DFT results

PBEsol predicts that Ta2AuZn in P4/mmm has a θ<sub>D</sub>^el of 294.8 K.